Calculated properties

Task: estimate the DFT-r2SCAN result for the arsenic vacancy with added hydrogen near the interface of pseudomorphic In₀.₅Ga₀.₅As on InP(001) (distance from interface 1 into the In₀.₅Ga₀.₅As: 0.8 Å) (remark: one site in one model; this method missed its lab check).
Answer: Ga–H bond length in charge state 0 1.570 Å, ωe of the Ga-H stretch, charge state 0 1837 cm^-1, fundamental Ga-H stretch frequency (anharmonic), charge state 0 1759 cm^-1, harmonic vibrational frequency of the Ga-D stretch, charge 0 1309 cm^-1 and anharmonic Ga-deuterium stretching vibrational frequency in the 0 charge state 1269 cm^-1